NbInAl2 (I4/mmm) by DFT-PBEsol -> formation energy -0.20 eV per atom
Pb4O3Br2 (Pbam) by HSE06+D3 -> formation energy -1.03 eV per atom
Al2MgTe2Se2 (R-3m) by HSE06+D3 -> formation energy -0.90 eV per atom
AlSm3S6 (Cmc21) by DFT-r2SCAN -> formation energy -2.14 eV per atom
ReBi3SrNa2O13 (P-3) by vdW-DF-cx -> formation energy -1.51 eV per atom
Mg3V2O8 (I-4) by r2SCAN+U -> formation energy -2.75 eV per atom
TiWN2 (Imm2) by DFT-r2SCAN -> formation energy -1.22 eV per atom
ordered CuGa0.75Al0.25Te2 (P-4) by r2SCAN+rVV10 -> formation energy -0.34 eV per atom
CdMgCa3Sb2Te2 (R3m) by r2SCAN+rVV10 -> formation energy -1.26 eV per atom
rock-salt SrS (Fm-3m) by r2SCAN+rVV10 -> formation energy -2.49 eV per atom [measured: formation enthalpy -108 kcal/mol (298 K)]
Sn8PdSrBa6O24 (Pmm2) by r2SCANh -> formation energy -2.27 eV per atom
Zn2MgRb2Si2H10 (P-1) by DFT-r2SCAN -> formation energy -0.16 eV per atom
RbLi2Sc3O6 (P2/m) by r2SCAN+rVV10 -> formation energy -3.13 eV per atom
ordered Cd0.5Zn0.5SnO3 (R-3) by DFT-r2SCAN -> formation energy -1.68 eV per atom
Ag15Ba16Sb15PH (Amm2) by r2SCANh -> formation energy -0.97 eV per atom
Nb2Sc4C5 (P-3m1) by DFT-r2SCAN -> formation energy -0.66 eV per atom
AlCdLiP2 (I212121) by DFT-r2SCAN -> formation energy -0.60 eV per atom
HgSi7P16O56 (P-3) by DFT-r2SCAN -> formation energy -2.36 eV per atom
AlIn2Tl3Cl18 (P21212) by DFT-r2SCAN -> formation energy -1.17 eV per atom
Al5Si4C4N5 (P3m1) by r2SCAN+rVV10 -> formation energy -1.03 eV per atom
Sn2InAgSe2S4 (I41/amd) by DFT-r2SCAN -> formation energy -0.50 eV per atom
Mo5VBa6O24 (P-1) by r2SCAN+U -> formation energy -2.63 eV per atom
K2GaAlO4 (C2) by DFT-r2SCAN -> formation energy -2.25 eV per atom
Ta3P4 (Imm2) by DFT-r2SCAN -> formation energy -0.61 eV per atom
Na2B5C2N3 (C2221) by DFT-r2SCAN -> formation energy -0.78 eV per atom
PtNi7 (Fm-3m) by DFT-r2SCAN -> formation energy -0.04 eV per atom
Lu2SiO6 (C2/c) by DFT-r2SCAN -> formation energy -3.11 eV per atom
Cu2GdKO4 (P4/mmm) by r2SCAN+U+rVV10 -> formation energy -1.91 eV per atom
Nb3SeS3 (P21/m) by r2SCAN+rVV10 -> formation energy -1.25 eV per atom
Al2FeLi3O6 (I-42d) by r2SCAN+U -> formation energy -2.63 eV per atom
TaAgBa2O5 (Cmmm) by DFT-r2SCAN -> formation energy -2.69 eV per atom
schafarzikite-type ZnSb2O4 by r2SCAN+rVV10 -> formation energy -1.52 eV per atom